## superlattice of alternating (001) layers of rock-salt MgO and BeO, stress-free P21 phase, 5 cation planes alternating with 1, pseudocubic frame with a ≤ b
PBEsol results
remark: not checked against measurements; functionals give different space groups
average Mg polar off-centering along a: 0.000 Å
average polar displacement of Mg along b: 0.051 Å
mean Mg polar displacement ⟨u_c⟩: 0.000 Å
point-charge polarization with formal ionic charges: 17.8 μC cm⁻²

## In adatom on free-standing graphene with a H-passivated six-atom pore (one ring missing), one H on each of the 6 rim atoms
rev-vdW-DF2 on r2SCAN+rVV10 geometries results
remark: not checked against measurements
out-of-plane migration barrier through the layer from the landing site: 2.29 eV

## monoclinic HfO2 (P21/c), P on Hf's site, charge 0, spin 1/2, about C1 symmetry, nucleus: O with 3 Hf at 2.06 to 2.16 Å, 2.76 Å from the atom with the most spin
HSE06 results
remark: this charge is never the stable one
Fermi contact hyperfine coupling a_iso of ¹⁷O: -15.1 MHz
electron–nuclear dipolar coupling constant T for ¹⁷O (A∥ = A_iso + 2T): -4.13 MHz
nuclear quadrupole coupling constant of ¹⁷O: -0.89 MHz
η: 0.30
net unpaired spin inside the atomic Voronoi polyhedron: 0.030 electrons
PAW-sphere s spin population of the atom: 0.002 electrons

## cubic W (Im-3m), sheared along [11-1] on (123), cell otherwise free to relax
r²SCAN results
true shear stress τ at γ = 1.4%: 2.44 GPa
true shear stress τ at γ = 3.5%: 5.95 GPa
true shear stress τ at γ = 7%: 11.3 GPa
true shear stress τ at γ = 10.5%: 15.6 GPa
true shear stress τ at γ = 14%: 18.4 GPa
true shear stress τ at γ = 17.5%: 20.2 GPa

## methylated amorphous SiO2 (a model of SiOCH), with 2.8 Si-CH3 and 1.4 OH per nm², carrying the product of O-H* + Ru(C6H6)(chd) → O-Ru(C6H6)(chd·H)*, reaction Ru(C6H6)(chd·H)* + H2 → Ru(chd·H)(H2)* + C6H6 (with further changes of bonds), 1.45 nm² cell, gas at 10 Pa
transition-state theory on HSE06-D3(BJ)//r2SCAN+rVV10 results
remark: not checked against measurements; one patch of a glass that a learned potential made; other bonds change too; the slab may have a lower form
Arrhenius activation energy for product desorption into the gas phase at 250 °C: 0.44 eV
log10 of the first-order rate constant for desorption of the gaseous product in s⁻¹ at 250 °C: 11.6

## gaseous Al(iBu)Cl2, name: dichloro(isobutyl)aluminium
ωB97M-V//ωB97X-D3(BJ) results
vertical IE: 10.25 eV
adiabatic IP: 9.26 eV

## amorphous indium gallium zinc oxide with an atomic ratio of In:Ga:Zn = 3:1:1, O atom (bonded to 2 In and 1 Ga at 1.87 to 2.16 Å), quenched structure 4, no defects
r²SCAN results
remark: such values missed their lab check; a learned potential made the glass; the sign means little, as η is near 1
nuclear quadrupole coupling constant C_Q of ¹⁷O: 3.55 MHz
quadrupole asymmetry parameter η: 0.91

## reactant complex of the gas-phase ligand exchange Al(CH3)2Cl + Al(CH3)2Cl → Al(CH3)Cl2 + Al(CH3)3, spin-zero state
PBE0-D3(BJ)//ωB97X-D3(BJ) results
remark: not checked against measurements
H(298 K) − ΣH(free reactants, 298 K): -132.4 kJ mol⁻¹

## perovskite SrTiO3 supercell of 8 formula units with 2 Sr replaced by Y and another 1 Sr removed, lowest arrangement found, stress-free, space group Pmm2, pseudocubic axes a ≤ b ≤ c
LDA results
remark: the same calculation in r2SCAN+rVV10 missed its lab check; the cell is polar, so this may be a frozen ferroelectric's response; omits the quantum motion that keeps real SrTiO3 non-polar
frequency of the a-polarised soft phonon: 94 cm⁻¹
frequency of the soft mode polarized along b: 96 cm⁻¹
wavenumber of the soft transverse optical phonon polarised along c: 173 cm⁻¹
relative weight of the soft mode in the phonon part of the permittivity (E ∥ a): 0.22
b-axis soft-mode contribution normalized to the b-axis ionic dielectric constant: 0.20
ratio of the soft-mode dielectric strength to the ionic permittivity along c: 0.11

## the gas-phase reaction [ZnCl2]2 → 2 ZnCl2
ωB97M(2)//PBE0-D3(BJ) results
remark: not checked against measurements
ΔH_diss at 298 K: 85.1 kJ mol⁻¹

## Hf-substituted perovskite BaTiO3 (5 Hf on Ti sites per 8 formula units), one quasi-random cell, stress-free, space group Pm, pseudocubic axes a ≤ b ≤ c, single domain at 0 K and fixed strain
LDA results
remark: not checked against measurements; the cell is polar, so this may be a frozen ferroelectric's response
a-axis relative permittivity between −1 and +1 MV/cm: 65.7
P_a(1 MV/cm) − P_a(0): 5.73 μC cm⁻²
energy storage density at 1 MV/cm along the a axis: 2.84 J/cm³

## acetylacetonato complex Rh(acac)(CO) adsorbed on the (211) face of rhodium, acac: acetylacetonate
r2SCAN+rVV10//rev-vdW-DF2 results
remark: the same calculation in rev-vdW-DF2 missed its lab check; the slab's lower magnetic state isn't used
formation energy relative to Rh(s), CH4(g), H2O(g) and H2(g): 5.25 eV